Task: estimate the PBEsol result for LaSnAlTiO6 in F-43m.
Answer: calculated band gap 2.00 eV

When unstrained ZnS (sphalerite, F-43m) is measured, the band gap is 3.6 eV.
Task: estimate the GW (G0W0@PBE) result for zinc-blende ZnS in F-43m (-2.4% uniaxial strain along [110], other dimensions held).
Answer: calculated band gap 3.14 eV